Simulation summary

* amorphous InGaZnO4 of low density (5.24 g/cm³), In atom (bonded to 5 O at 2.10 to 2.23 Å), defect-free, quenched sample 4: HSE06 on r²SCAN geometries (remark: such values missed their lab check, which had only other elements; a learned potential made the glass) ¹¹⁵In quadrupolar coupling constant C_Q 331 MHz
* amorphous In-Ga-Zn-O (In:Ga:Zn = 1:1:2), In atom (bonded to 5 O; 2.78 Å from the defect) at interstitial H (charge -1; as a hydroxyl; nearest metals Zn at 2.5 Å, Zn at 2.5 Å, Zn at 2.6 Å, Ga at 2.7 Å and In at 2.8 Å): LAK on r²SCAN geometries (remark: such values missed their lab check, which had only other elements; a learned potential made the glass; metals trap two of the electrons, and in HSE06 such forms are almost never as stable as charge +1; includes a lasting rearrangement of the glass) ¹¹⁵In quadrupolar coupling constant C_Q 244 MHz
* amorphous In-Ga-Zn-O (In:Ga:Zn = 10:1:1), In atom (bonded to 6 O; 3.61 Å from the defect) at an O vacancy holding one H (charge -1; as H on metal; the missing O was bonded to 4 In; nearest metals In at 2.2 Å, In at 2.2 Å, In at 2.2 Å, In at 2.3 Å and In at 3.6 Å): LAK on r²SCAN geometries (remark: such values missed their lab check, which had only other elements; a learned potential made the glass; it may ionize in a larger cell; metals trap two of the electrons, and in HSE06 such forms are almost never as stable as charge +1; the sign means little, as η is near 1) ¹¹⁵In quadrupolar coupling constant C_Q 117 MHz
* amorphous In-Ga-Zn oxide (In:Ga:Zn = 1:2:1), In atom (bonded to 6 O; 2.89 Å from the defect) at interstitial H (charge -1; as H on metal; nearest metals Zn at 1.6 Å, In at 1.9 Å, Ga at 2.8 Å, In at 2.9 Å and In at 2.9 Å): r²SCAN (remark: such values missed their lab check, which had only other elements; a learned potential made the glass; usually not the lowest form at this charge) ¹¹⁵In quadrupolar coupling constant C_Q 292 MHz, ηQ 0.71